DFT results

With r²SCAN+rVV10, we obtain for the reaction Ge-S + H2 → Ge-H + H-S of one molecule with one Ge-S bond in GeS2 (amorphous) (at the transition state of one 2.14-Å bond, selected as giving a low product energy, whose attacked Ge carries 3 S and whose leaving S carries 2 Ge set at 104° to the bond) (remark: a learned potential made the glass; the attacked bond doesn't fully break) a QTAIM charge of the attacked Ge center of 1.38 e, a Bader charge on the leaving S atom of -0.64 e, a Bader charge q of the attacking H from the incoming molecule of -0.24 e and a Bader charge on the transferred H atom of 0.23 e.

Calculations on Al on Mg's site next to a vacancy of O in MgO (Fm-3m) (charge +1, atom: Mg with 5 O at 2.08 to 2.12 Å, 2.1 Å from the defect) with r²SCAN ΔSCF (remark: such values missed their lab check, which had only other elements; the frozen core may make Mg's shifts 10 to 20% too large) yield a ΔE_B(Mg 2p) relative to the perfect crystal of 0.07 eV, an initial-state component of the magnesium 2p XPS chemical shift, referenced to the defect-free host of 0.41 eV and a core-hole screening component of the magnesium 2p XPS chemical shift vs. the defect-free crystal of -0.34 eV.